Computed values

At the r2SCAN+rVV10 with HSE06 band edges level, the HoAs(100)/B₄C(010) contact (remark: this method failed a lab check: a barrier's change between two metals on one substrate; 4f levels left out) shows an n-type barrier height of 2.23 eV and a p-type barrier height of 1.55 eV.